HSE06 hybrid DFT run on LuMn2Ge2(100) (space group I4/mmm), 5.8 Å film (remark: doubtful: it includes the strain energy of another functional's geometry) finished: surface energy = 1.5 J/m2
HSE06 hybrid DFT run on Mn2PdN (space group C2/m), P substituting for N, 1 in 8 finished: net spin moment of the cell = 0.885 μB, largest spin moment on one atom = 3.714 μB
DFT-LDA run on Rb2VAs2 (space group Ibam), Bi_{V} center, 1 in 6 (remark: doubtful: it includes the strain energy of another functional's geometry) finished: substitution energy = 0.7 eV
HSE06 hybrid DFT run on Ti2BN(001) (space group Cmcm), 6.0 Å film (remark: doubtful: it includes the strain energy of another functional's geometry) finished: surface energy = 3.0 J/m2
HSE12s run on ScZrBi, (001)-oriented film, about 8 Å thick (on the ordered crystal's own axes), with Hf for the outermost Sc finished: computed band gap = 0.0 eV
r2SCAN meta-GGA run on Ga2AlAsTeS2 (space group Cm) finished: formation energy = -0.6 eV/atom
HSE06 hybrid DFT run on Pb3Zn2S2Te3 (space group Cm) finished: lattice constant a = 17.42 Å, lattice constant b = 4.127 Å, lattice constant c = 11.17 Å, density = 6.244 g/cm³, mean distance to the nearest neighbour = 2.643 Å, β of the conventional cell = 127.4 °
PBEsol+DMFT run on MgCdIr2Rh2Al2 (space group P-4m2) finished: largest lasting moment of a d shell in the paramagnet = 0.055 μB, largest instantaneous moment of a d shell = 1.096 μB, mass enhancement of the quasiparticles = 1.052
r2SCAN meta-GGA run on Mg2AuAg (space group Fm-3m), (110) surface, 13.8 Å film finished: surface energy = 1.0 J/m2
r2SCAN meta-GGA run on Hf2NbGa, (110)-oriented film, about 7 Å thick, with Al for the outermost Ga finished: work function = 4.5 eV
rev-vdW-DF2 run on beta-tellurium trioxide, In_{Te} center, 1 in 8 finished: net spin moment of the cell = 3 μB, largest spin moment on one atom = 0.261 μB
MS0 run on RbHgBr3 (space group C2/m), (001) surface, 10.2 Å film finished: ionization energy = 6.6 eV
r2SCAN meta-GGA run on Y2PtAg (space group P4/mmm) finished: lattice constant a = 3.549 Å, lattice constant c = 7.127 Å
DFT (PBEsol) run on Sc2IrNi3 (space group R-3m), V_{Ir}^{0} center, 24-atom cell finished: density of states within about 0.4 eV of the Fermi level = 0.894 states/eV per atom
r2SCAN+D4 run on Cs5CuBi2 (space group R-3m), V_{Bi}^{0} center, 32-atom cell finished: net spin moment of the cell = 1 μB, largest spin moment on one atom = 0.062 μB
DFT (PBEsol) run on Tl2ZnF4(100) (space group I4/mmm), 8.2 Å film finished: surface energy = 0.2 J/m2